Task: estimate the RPBE//r2SCAN+rVV10 result for the reaction H2S(g) → SH* + H* (dissociative adsorption; SH goes to the Ga atom and H to the As atom) at two bonded surface atoms (bare Ga and bare As) on clean cation-polar (A) GaAs(111)-2×2 surface (1.66 nm² cell) (remark: r2SCAN+rVV10 missed its lab check on barriers).
Answer: activation barrier (from the adsorbed state) 0.71 eV, transition-state energy (relative to the separated reactants) 0.70 eV and reverse barrier 0.84 eV

Q: What does RPBE//r2SCAN+rVV10 give for the etch step *RuF2 + *F → RuF3(g) (the Ru is an adatom, and takes F from the terrace) on Ru(10-10) with 4.4 F per nm² on its terrace (0.92 nm² cell) (remark: not checked against measurements; its electronic state is in doubt; r2SCAN+rVV10's magnetism here may be an artefact)?
A: The activation barrier is 0.06 eV and the reverse barrier (from the adsorbed products) is 0.02 eV.